monoclinic VLiO2F2 (P21/c, #14)
functional: r2SCAN shifted to the HSE06 gap
refractive index in the long-wavelength limit: 2.04
ion-clamped dielectric constant: 4.17
n(589 nm): 2.13
static electronic birefringence: 0.216
589 nm birefringence: 0.253
Abbe no.: 16